Al₂CuNi₂Pt [P4mm], (110) surface, 4.1-Å-thick slab
functional: DFT-r2SCAN
E_surf: 1.67 J m⁻²

CaScHf2N4 [Imma], (110) surface, 9.1 Å film
functional: r2SCAN+D3(BJ)-ATM
E_surf: 1.51 J m⁻²

Pt₂Si₃Ta [Pmc2₁], (010) surface, 9.3-Å-thick slab
functional: DFT-PBEsol
E_surf: 2.59 J m⁻²

Co₃FeSc₂ [P6₃/mmc], (101̄0) surface, 4.2-Å-thick slab
functional: PET-OMat-S (machine-learned potential)
E_surf: 1.80 J m⁻²

NSnTi₂ [R3m], (112̄0) surface, 9.2-Å-thick slab
functional: PET-MAD-S 1.6 (machine-learned potential)
E_surf: 1.76 J m⁻²

LaCoO3 [Pnma], (001) surface, 8.1 Å film
functional: DFT-HSE06
remark: doubtful: it includes the strain energy of another functional's geometry
E_surf: 1.10 J m⁻²

Rh₈Sb₂Zr [Immm], (001) surface, 12.1-Å-thick slab
functional: DFT-PBEsol
E_surf: 1.97 J m⁻²

Al₂As₃In [Pmn2₁], (100) surface, 4.1-Å-thick slab
functional: DFT-r2SCAN
E_surf: 0.60 J m⁻²

AlAu₈ [I4/mmm], (101) surface, 3.6-Å-thick slab
functional: DFT-r2SCAN
E_surf: 1.07 J m⁻²

Ca₂CuNi₃Si₂ [P3m1], (112̄0) surface, 6.0-Å-thick slab
functional: DFT-HSE06
remark: doubtful: it includes the strain energy of another functional's geometry
E_surf: 1.41 J m⁻²

CsRbAuP [Ama2], (010) surface, 15.2 Å film
functional: DFT-PBEsol
E_surf: 0.45 J m⁻²

MgHgI2 [R-3m], (11-20) surface, 12.3 Å film
functional: DFT-r2SCAN
E_surf: 0.10 J m⁻²

CdO₃Sr₂ [P3̄m1], (101̄0) surface, 15.4-Å-thick slab
functional: DFT-HSE06
remark: doubtful: the cells may differ in a second way, such as a distortion that only some of them made, so their differences needn't come from the stated change
E_surf: 1.24 J m⁻²

Co2Pt3Cu [P4/mmm], (101) surface, 10.4 Å film
functional: DFT-HSE06
remark: doubtful: it includes the strain energy of another functional's geometry
E_surf: 1.76 J m⁻²

CaCuLaNi [Amm2], (010) surface, 5.9-Å-thick slab
functional: DFT-HSE06
remark: doubtful: it includes the strain energy of another functional's geometry
E_surf: 0.92 J m⁻²

MoNb₂TaW₂ [Amm2], (010) surface, 4.5-Å-thick slab
functional: r2SCAN+SOC
E_surf: 2.87 J m⁻²